DFT results

crystal & symmetry & system & functional & hole conductivity effective mass (directional harmonic mean) [m0] \\
\hline
trigonal ZnMgSe$_2$ & P3m1 & (0001) in-plane biaxial strain of -1.5% & PBE & 0.347 \\